## theta-CuAl2 [I4/mcm], Ga on Cu's site
PBEsol results
remark: not checked against measurements
lowest eigenvalue of the elastic dipole tensor (positive for lattice expansion): 4.1 eV
intermediate eigenvalue of the elastic dipole tensor (positive for lattice expansion): 4.1 eV
maximum eigenvalue of the elastic dipole tensor P<sub>ij</sub> (positive = expansive): 5.7 eV

## Ru [Fm-3m], Ag on Ru's site at the intrinsic stacking fault on (111)
r2SCAN (VASP) results
Bader charge of Ag at the site nearest the fault plane: -0.1 e
distance from Ag on the site closest to the fault plane to its nearest Ru neighbor: 2.708 Å
distance of the Ag atom from its nominal position when occupying the site nearest the fault plane: 0.06 Å
Bader charge of Ag far from the fault: -0.1 e
shortest Ag–Ru bond length far from the fault: 2.743 Å
Ag off-site displacement (far from the fault plane): 0.00 Å

## single missing O atom in a stack of amorphous Al<sub>2</sub>O<sub>3</sub> between two Pt(111) electrodes, 2.2 Å from the electrode's outer plane at interface 2, at a site bonded to 2 Al + 1 Pt, 9.9×10¹³ per cm²
PBEsol results
remark: one site in one model
Bader electrons gained by the electrode from the defect: 1.04

## underdense amorphous InGaZnO<sub>4</sub> of density 4.75 g/cm³, O atom (bonded to 3 In and 1 Ga; 3.19 Å from the defect) at interstitial H (charge -1; as a hydroxyl; nearest metals In at 2.5 Å, Zn at 2.6 Å, In at 2.8 Å, Zn at 2.8 Å and Zn at 2.8 Å)
LAK on r2SCAN geometries results
remark: such values missed their lab check; a learned potential made the glass; metals trap two of the electrons, and in HSE06 such forms are almost never as stable as charge +1; includes a lasting rearrangement of the glass
¹⁷O quadrupole coupling constant (C_Q): -2.81 MHz

## monoclinic HfO2 [P21/c], Y on Hf's site, charge 0, spin 1/2, about C1 symmetry, nucleus: O with 2 Hf at 2.14 to 2.16 Å and 1 Y at 2.37 Å, with the most spin
HSE06 results
remark: a lower, rearranged state exists
atomic p spin population ρ<sub>p</sub> (PAW sphere): 0.638 electrons

## the gas-phase dissociation Ru(C6H6)(C4H6) → Ru(C4H6) + C6H6, ligand: butadiene
r2SCAN-D4//ωB97X-D3(BJ) results
remark: not checked against measurements
BDE(0 K): 3.10 eV

## silicon (100) surface, 2×1 dimer reconstruction, with one hydrogen atom on each dimer atom, reaction Si-H* + MoCl5 → Si-Cl* + MoHCl4, 1.18 nm² cell
optB88-vdW//r2SCAN+rVV10 results
remark: r2SCAN+rVV10 missed its lab check on barriers
ΔE‡ (from the adsorbed state): 0.70 eV
transition-state energy relative to the separated reactants: -0.18 eV

## gaseous c-C4H2F4, name: 3,3,4,4-tetrafluorocyclobutene
ωB97M-V//ωB97X-D3(BJ) results
weight of C-centered 2p orbitals in the vertical-ionization hole orbital: 83 %
weight of F-centered 2p orbitals in the vertical-ionization hole orbital: 12 %
fraction of the orbital vacated by vertical ionization not spanned by the occupied free-atom shells: 5 %
root-mean-square orbital radius r<sub>rms</sub> of the electron removed by vertical ionization: 1.4 Å

## β-Si3N4(0001) with 6.0 NH2 and 6.0 NH per nm², surface N atom (bonded to 2 H and Si, and to Al of the adsorbate; donating an H bond to N; level with the adsorbate-free surface's top heavy atom; one of 2 alike) beside the adsorbed product of the step N-AlEt2* + NH3 → N-AlEt(NH2)* + C2H6 (earlier: AlEt3 monomer binds at N-H and loses Et as C2H6), coverage 0.67 per nm²
HSE06 ΔSCF on r2SCAN+rVV10 geometries results
remark: its lab check passed, but had no case like this; the product may have lower forms
N 1s core-electron binding energy (CEBE) from the adsorbate-free substrate's vacuum level on a scale anchored to one measured line: 402.82 eV
E<sub>B</sub>(N 1s) − E<sub>B</sub>(substrate N 1s): 2.38 eV

## AlN, Ca<sub>Al</sub> defect, in its lowest form at each charge
HSE06 results
remark: not checked against measurements
lowest of the three principal elastic dipole components, charge +1, Fermi level pinned to the VBM (positive = lattice dilation): 14.1 eV
intermediate principal double-force moment of the defect (elastic dipole, positive = expansive), charge +1, Fermi level at the top of the valence band: 14.2 eV
largest eigenvalue of the defect force-dipole tensor at charge +1, with the Fermi level at the valence band edge (positive when the defect expands the lattice): 20.3 eV

## homogeneous gas reaction in which RhCl(PF3) oxidatively adds CH3CH2I to afford Rh(C2H5)ClI(PF3)
ωB97X-D3(BJ) results
r(C···I) in the product (cleaved bond): 3.39 Å
product Mayer bond order for the broken carbon–iodine bond: 0.00
distance between the newly bonded Rh and C atoms in the product: 1.99 Å
MBO of the newly formed Rh–C bond in the product: 1.02
distance between the newly bonded Rh and I atoms in the product: 2.58 Å
MBO of the newly formed Rh–I bond in the product: 0.96

## amorphous SiO<sub>2</sub> with 4.1 OH per 100 Å² of surface, reaction [C5H12O2Si]H* + RuO4 → [C5H12O2Si]ORuO2(OH)* at a full inhibitor layer of trimethoxy(propyl)silane (bound by Si(nPr)(OMe)3 + H* → SiC5H13O2* + CH4O; 2.8 per nm²), 1.45 nm² cell, gas at 10 Pa
transition-state theory on HSE06-D3(BJ)//r2SCAN+rVV10 results
remark: not checked against measurements; an unconfirmed saddle; one patch of a glass that a learned potential made; the slab has a lower form; with estimated vibrations
activation energy for reaction out of the adsorbed state from the Arrhenius equation at 250 °C: 0.67 eV
lg(k/s⁻¹) for the reaction starting from the adsorbed state, 250 °C: 6.2
log10 of the rate constant of the reverse reaction in s⁻¹ at 250 °C: -7.7
log10 of the site-normalised forward rate (s⁻¹) at 250 °C, reverse step neglected: -2.3

## fcc Ir [Fm-3m], Pt migration by the vacancy mechanism, path: the lowest for long-range travel, on Ir's site, paired with a vacancy of Ir
PBEsol results
remark: this method missed its lab check
migration volume ΔV<sub>m</sub> = ∂E<sub>m</sub>/∂P: 3.4 Å^3
strain derivative of the migration barrier for biaxial strain in the (111) plane (tensile positive), minimum over orientations: -155 meV/%
biaxial strain sensitivity of the activation energy for migration, (111) plane, tension positive, signed maximum over orientations: -86 meV/%
smallest signed change in migration barrier per unit tensile strain over all orientations, uniaxial stress along [100]: -194 meV/%
largest (most positive) strain coefficient of the migration energy among orientations, under uniaxial tension along [100]: 48 meV/%

## isolated neutral Rb–Os atom pair, lowest electronic state found, relative to the separate atoms
scalar-relativistic r2SCAN results
remark: not checked against measurements; lacks spin-orbit coupling, which matters here
interaction energy at a separation of 1.8 Å: 5.524 eV
interaction energy at a separation of 2 Å: 2.049 eV
interaction energy at a separation of 2.2 Å: 0.314 eV
interaction energy at a separation of 2.4 Å: -0.661 eV
interaction energy at a separation of 2.6 Å: -1.212 eV

## bare platinum(111), reaction [C4H9S]* + Hf(NMe2)4 → NMe2* + [C4H9S]Hf(NMe2)3 (Hf(NMe2)4 = tetrakis(dimethylamido)hafnium) at a full inhibitor layer of butanethiol (bound by BuSH → C4H9S* + ½ H2; 5.4 per nm²), 1.67 nm² cell, gas at 10 Pa
transition-state theory on optB88-vdW//r2SCAN+rVV10 results
remark: not checked against measurements; a surface atom is drawn up, over an unknown barrier; an inhibitor lifts off the surface, over an unknown barrier; from a constrained structure, not a true saddle; the final products' energy is unknown; with estimated vibrations
log10 of the net rate per site in s⁻¹ at 150 °C, ignoring competing reactions: -37.3
log10 of the net rate per site in s⁻¹ at 250 °C, ignoring competing reactions: -31.4
log10 of the net rate per site in s⁻¹ at 350 °C, ignoring competing reactions: -27.3

## w-ZnO with 2.08% Ti and 2.08% compensating vacancies on the cation sublattice, stress-free, one quasi-random Zn46TiO48 cell, uniform polarization reversal through the layered hexagonal structure
PBEsol results
remark: not checked against measurements
ferroelectric switching barrier: 102.5 meV per formula unit
reaction energy of polarization switching, E<sub>final</sub> − E<sub>initial</sub>, without dopant rearrangement: 0.1 meV per formula unit
half the switched polarization along c: 85.1 μC/cm2